Simulation summary

GGA-PBEsol predicts that polar orthorhombic (Pca21) HfO2 with Ba on 6.25% of the cation sites and compensating vacancies on 3.12% of the O sites ((111) film at 0% biaxial strain, one quasi-random Hf30Ba2O62 cell, single domain, axis 1 the long one and 3 along the polarization as counted from fluorite) (remark: not checked against measurements) has an elastic stiffness C<sub>11</sub> of 344 GPa, an elastic stiffness C<sub>22</sub> of 324 GPa, an elastic stiffness C<sub>33</sub> of 336 GPa, an elastic stiffness C<sub>23</sub> of 108 GPa, an elastic stiffness C<sub>13</sub> of 104 GPa and an elastic stiffness C<sub>12</sub> of 126 GPa.

r²SCAN predicts that the polar Pca2₁ phase of HfO<sub>2</sub> with 6.25 cat.% Mg and 6.25 cat.% W (stress-free, one quasi-random Hf28Mg2W2O64 cell, single domain, axis 1 the long one and 3 along the polarization as counted from fluorite) (remark: not checked against measurements) has an elastic stiffness C<sub>11</sub> of 324 GPa, an elastic stiffness C<sub>22</sub> of 389 GPa, an elastic stiffness C<sub>33</sub> of 387 GPa, an elastic stiffness C<sub>23</sub> of 122 GPa, an elastic stiffness C<sub>13</sub> of 87 GPa and an elastic stiffness C<sub>12</sub> of 122 GPa.

r2SCAN+rVV10 predicts that polar orthorhombic (Pca21) ZrO2 with Ba on 6.25% of the cation sites and Ta on 12.5% of the cation sites (stress-free, one quasi-random Zr26Ta4Ba2O64 cell, single domain, axis 1 the long one and 3 along the polarization as counted from fluorite) (remark: not checked against measurements) has an elastic stiffness C<sub>11</sub> of 308 GPa, an elastic stiffness C<sub>22</sub> of 331 GPa, an elastic stiffness C<sub>33</sub> of 321 GPa, an elastic stiffness C<sub>23</sub> of 112 GPa, an elastic stiffness C<sub>13</sub> of 92 GPa and an elastic stiffness C<sub>12</sub> of 121 GPa.

GGA-PBEsol predicts that polar orthorhombic (Pca21) ZrO2 with Al on 6.25% of the cation sites and H on 3.12% of the anion sites (stress-free, one quasi-random Zr30Al2O62H2 cell, single domain, axis 1 the long one and 3 along the polarization as counted from fluorite) (remark: not checked against measurements) has an elastic stiffness C<sub>11</sub> of 337 GPa, an elastic stiffness C<sub>22</sub> of 357 GPa, an elastic stiffness C<sub>33</sub> of 342 GPa, an elastic stiffness C<sub>23</sub> of 120 GPa, an elastic stiffness C<sub>13</sub> of 106 GPa and an elastic stiffness C<sub>12</sub> of 135 GPa.